Simulation summary

clean distorted cubic-phase TaN(100), aniline adsorbed, 1.54 nm² cell by rev-vdW-DF2//r2SCAN+rVV10 (remark: not checked against measurements; a structure isn't fully relaxed; its electronic state is in doubt; the ideal slab's distortion is peculiar to this cell) → molecular adsorption energy (negative if bound) -2.13 eV
W native oxide, modeled as a-WO3 with 4.1 OH/nm², bis(ethylcyclopentadienyl)ruthenium adsorbed on a full inhibitor layer of 3-hexyne (bound by hexyne + H* → C6H11*; 2.7 per nm²), less one molecule per cell,, 1.46 nm² cell by rev-vdW-DF2//r2SCAN+rVV10 (remark: not checked against measurements; one patch of a glass that a learned potential made) → molecular adsorption energy (negative if bound) -0.85 eV